DFT results

Calculations on the Si diffusion step along Si⁰–Si²⁺–O in SiO2/Si(110) interface model D (entry 25, d(Si–Si) = 2.35 Å, ∠Si–O–Si = 134°) with r²SCAN (CP2K, relaxed, arrangements: 3) yield a formation energy relative to the atom in crystalline Si of 2.38 eV.